Calculated properties

Task: estimate the HSE06@PBE result for a 2D form of ordered PtSe₁.₂₅S₀.₇₅ (remark: doubtful).
Answer: ionization potential 6.23 eV

Q: What does GGA-PBE give for the neutral v_Si defect (site 6 of 8) in SnGe₃Si₈ [P3m1] (simulation box of 36 atoms)?
A: The average nearest-neighbor outward relaxation at the defect site is -0.275 Å and the maximum host-atom displacement Δr_max is 0.303 Å.

Task: estimate the GGA-PBE result for a (0001)-oriented film of Cu₃Sn (≈9 Å thick, Sn → Au substitution at the outermost Sn sites) (remark: doubtful).
Answer: density of states within about 0.2 eV of the Fermi energy 0.271 states/eV per atom

Q: What does revPBE give for YScInN₃(11-20) [P3m1] (t_film = 8.4 Å) (remark: doubtful: it includes the strain energy of another functional's geometry)?
A: The surface energy per unit area is 1.95 J/m².

Q: What does HSE give for the Te_Sb defect in Na₉Sb₂P [C2/m] (1 out of 4) (remark: doubtful)?
A: The net spin magnetic moment per cell is 0.000 Bohr magnetons and the maximum atom-resolved spin moment is 0.000 Bohr magnetons.

Q: What does GGA-PBE give for MnFePdNi [Ama2]?
A: The density of states within about 0.2 eV of the Fermi energy is 1.002 states/eV per atom, the spin polarization near the Fermi level is -64.80 % and the maximum atom-resolved spin moment is 3.516 Bohr magnetons.

Task: estimate the GGA-PBEsol result for a (001) film of W (about 8 Å thick, with In for the outermost W).
Answer: mean nearest-neighbour (NN) spacing 2.592 Å, separation of the outermost nuclei along the surface normal 7.953 Å and d_NN between a substituted site and the rest of the film 2.743 Å

Q: What does HSE06@PBE give for the (1 0 0) surface of aluminium orthophosphate (AlPO₄) [I-4] (t_film = 5.1 Å)?
A: The calculated band gap is 7.57 eV.
Measurements on bulk AlPO4 (phase not stated) find an optical gap of 8.1 eV.

Q: What does PET-OMAD-S+D3(BJ) (machine-learned potential) give for Sc₅InN₆ [C2/m]?
A: The G_Hill is 146.4 GPa and the modulus of elasticity (Hill average) is 354.5 GPa.

Task: estimate the GGA-PBEsol result for the (001) surface of Ta2NbGe3Si3 [C2] (13.3 Å film).
Answer: E_vac − E_F 4.48 eV

Task: estimate the GGA-PBEsol result for the (100) surface of TaMo [Cmmm] (9.6 Å film).
Answer: E_vac − E_F 3.98 eV

Q: What does GGA-PBE give for ordered Al₀.₅In₀.₅N [P-4m2]?
A: The V/N is 13.1 Å^3/atom.